{"formula": "Ni5Si3", "sg": "P63/mcm", "case": "neutral vacant Si site, Ni-rich limit, 32-atom supercell", "xc": "BEEF-vdW", "remark": "doubtful: it includes the strain energy of another functional's geometry", "formation energy [eV]": 0.04}
{"formula": "TiMo3S6Te2", "sg": "P1", "case": "neutral Te interstitial, 24-atom cell, from the pure elements", "xc": "r2SCAN meta-GGA", "remark": "doubtful: it includes the strain energy of another functional's geometry", "formation energy [eV]": 3.42}
{"formula": "Hf9Zr3N5F", "sg": "P-1", "case": "close dopant pair", "xc": "r2SCAN meta-GGA", "shortest distance between the two F atoms [Å]": 2.754}
{"formula": "Ta2WN3", "sg": "P-6m2", "case": "(11-20)-oriented surface, film thickness 5.8 Å", "xc": "r2SCAN+SOC", "work function [eV]": 4.62}
{"formula": "Ca2Sn3O8", "sg": "C2/m", "case": "Ta-for-Sn substitution (site 1 of 2), 1 out of 6", "xc": "BEEF-vdW", "remark": "doubtful: it includes the strain energy of another functional's geometry", "substitution energy [eV]": -2.70}
{"formula": "Zn7Se2Te5", "sg": "Cm", "case": "Br-for-Te substitution (site 5 of 5), 1 out of 15", "xc": "HSE06 hybrid DFT", "substitution energy [eV]": 1.31}
{"formula": "CaMg5Sn6", "sg": "C2/m", "case": "(010)-oriented surface, film thickness 14.3 Å", "xc": "rev-vdW-DF2", "work function [eV]": 4.03}
{"formula": "RbICl6", "sg": "C2/m", "case": "Br-for-Cl substitution (site 1 of 2), 1 out of 24", "xc": "DFT (PBEsol)", "substitution energy [eV]": 0.17}
{"formula": "β-cristobalite SiO2", "sg": "I-42d", "xc": "r2SCAN meta-GGA", "remark": "doubtful: two programs disagree under PBEsol", "Poisson's ratio (Hill average)": 0.033, "expt.": "SiO2 (amorphous): Poisson's ratio 0.17"}
{"formula": "V3WAl2C2", "sg": "P3m1", "case": "neutral vacant W site, 32-atom supercell", "xc": "N12", "density of states within about 0.4 eV of the Fermi level [states/eV per atom]": 0.555}
{"formula": "Zr2Pt2Ga", "sg": "C2/c", "case": "(100)-oriented surface, film thickness 13.3 Å", "xc": "HSEsol", "remark": "doubtful: it includes the strain energy of another functional's geometry", "surface energy [J/m2]": 2.18}
{"formula": "Mg2GeSiN4", "sg": "Pmn21", "case": "Fe-for-Si substitution, 1 out of 4", "xc": "r2SCAN+rVV10", "substitution energy [eV]": 4.59}